First-principles data

According to HSE06-D3(BJ)//r²SCAN+rVV10, the ligand transfer F* + WCl6 → Cl* + WFCl5, which hands Cl to a top Hf atom (originally bonded to 6 F) on HfF4(100) surface (1.52 nm^2 surface supercell) (remark: r2SCAN+rVV10 missed its lab check on barriers; a more strongly bound state lies off this path) has an effective barrier including desorption, defined as the largest rise from any state to a later state of 0.95 eV.

At the r²SCAN on HSE06 geometries level, B on Si's site next to F on O's site in Si2N2O (space group Cmc21) (charge -1, spin 1/2, about C1 symmetry, nucleus: N with 3 Si at 1.69 to 1.79 Å, 1.79 Å from the atom with the most spin) (remark: this charge is never the stable one) shows a ¹⁴N quadrupole coupling constant e²qQ/h of -2.09 MHz and a Voronoi spin population of the atom of 0.026 electrons.

At the DD-RSH-CAM level, a substitutional Br impurity at the N site in monoclinic ordered Sc0.125Al0.875N (space group Cm, monoclinic) (ordered alloy, Wyckoff position 2a, coordinated by 4 Al at an average distance of 1.94 Å) (remark: a charge may not be stable; a further charge may be stable) shows a q_min (lowest stable charge state) of -1 e.

At the hybrid DFT (HSE06) level, C on O's site next to Si on Ga's site in beta-Ga2O3 (space group C2/m) (charge 0, spin 1/2, on the Ga site with 4 O at a mean 1.84 Å and the O site with 3 Ga at a mean 1.87 Å, about C1 symmetry, nucleus: C with 1 Si at 1.77 Å and 2 Ga at 1.89 to 1.94 Å, part of the defect and with the most spin) shows a ¹³C hyperfine tensor eigenvalue with the smallest absolute value of 6.23 MHz, an intermediate-magnitude principal value of the ¹³C hyperfine tensor of 7.37 MHz, a ¹³C hyperfine tensor eigenvalue with the largest absolute value of 215 MHz and a core polarisation term of the ¹³C isotropic HFCC of -80.2 MHz.

According to ωB97M-V//r²SCAN+rVV10, the etch step (*Ge)3Ge(OCH3) + HCl(g) → (*Ge)2GeCl(OCH3) + *GeH (HCl breaking the Ge-Ge back bond) on Ge(111) covered by 1 ML H (one per top Ge atom) (1.25 nm^2 surface supercell) (remark: r2SCAN+rVV10 missed its lab check on barriers) has an E(TS) − E(adsorbed state) of 2.17 eV, an energy of the transition state relative to the isolated reactants of 1.77 eV and a barrier height for the reverse reaction of 1.62 eV.

At the r²SCAN+rVV10 level, a surface O atom (bonded to In, and to C of the adsorbate; 1.0 Å above the adsorbate-free surface's top heavy atom) beside intact adsorbed HCOOH on clean bixbyite In2O3(111) surface (adsorbed at an areal density of 0.56/nm²) (remark: at best metastable, as a reacted form is lower; a bond of the surface opens) shows an O–In bond length of 2.08 Å and a distance from surface O to the bonded C atom of the adsorbate of 1.36 Å.

According to binary-encounter-Bethe (BEB) theory on G0W0 levels//ωB97X-D3(BJ), gaseous AlMeCl2 (name: dichloro(methyl)aluminium) (remark: this method missed its lab check) has a maximum total ionisation cross section by electron impact of 12.7 Å².

According to DFT (r2SCAN), an N dangling bond (backed by two Si) near the interface of Si3N4 on the polar faces of Al0.25Ga0.75N (2.7 Å into the amorphous Si3N4 from interface 1, the metal face, (0001), of Al0.25Ga0.75N against Si3N4, total charge +1, reaction: among the atoms of N-H + H on an anion, a step that breaks Al-H, N-H and N-H and forms H-H and N-H) (remark: one path at one site in one model; a more direct path may be much lower; only H's modes are counted; not checked against measurements) has a ΔZPE of the forward barrier for H of -0.232 eV, a forward-barrier shift from zero-point motion with deuterium of -0.164 eV, a ΔZPE of the reverse barrier with hydrogen of -0.147 eV, a zero-point energy correction to the reverse barrier for deuterium of -0.104 eV, a zero-point energy correction to the reaction energy, with hydrogen of -0.085 eV and a reaction ZPE change, products minus reactants, with D of -0.060 eV.